Simulation summary

crystal & space group & method & result \\
\hline
Co$_{2}$VSi (1 1 0) & No. 225 & DFT-r2SCAN & surface energy per unit area 2.46 J m⁻² \\
Ge$_{2}$As$_{2}$S$_{6}$ClF & No. 2 & HSE06+D3 & computed minimum vertical gap between the valence and conduction bands 3.13 eV; bandgap calculated with spin–orbit coupling (SOC) 2.88 eV; calculated density 3.12 g cm⁻³; E$_{hull}$ (compound itself excluded from the hull) 46 meV/atom \\
Ni$_{2}$RuWRe$_{2}$O$_{12}$ & No. 65 & DFT-r2SCAN & heat of formation -1.62 eV/atom \\
LiNb$_{5}$O$_{8}$ & No. 14 & DFT-HSE06 & computed minimum vertical gap between the valence and conduction bands 0.29 eV \\